Calculated properties

| crystal | symmetry | case | theory | result |
|---|---|---|---|---|
| CdAl₄P₄Te | R3m, #160 | - | HSE06 | computed band gap 0.85 eV |
| SrVNO2 | Ima2 | on the lattice of SrNbNO2 | r2SCAN | lowest optical phonon at the zone centre (negative if imaginary) -260.2 cm⁻¹ |